r²SCAN predicts that La₅CoRh [P2₁/m] has an EFG tensor eigenvalue V_zz for Co of -7.93 ×10²¹ V/m², a cobalt electric field gradient (EFG) asymmetry parameter of 0.28, an unsigned quadrupole coupling constant (QCC) of Co of 80.6 MHz, a Co NQR frequency ν_NQR (highest line) of 17.1 MHz, an EFG tensor eigenvalue V_zz for Rh of -15.7 ×10²¹ V/m² and a rhodium electric field gradient (EFG) asymmetry parameter of 0.13.
r2SCAN+U gives Cs₂NpI₅Br [I4mm] an EFG tensor eigenvalue V_zz for Cs of 0.76 ×10²¹ V/m², a cesium electric field gradient (EFG) asymmetry parameter of 0.01, an unsigned quadrupole coupling constant (QCC) of Cs of 0.063 MHz, a Cs NQR frequency ν_NQR (highest line) of 0.013 MHz, an EFG tensor eigenvalue V_zz for Br of 7.61 ×10²¹ V/m² and a bromine electric field gradient (EFG) asymmetry parameter of 0.00.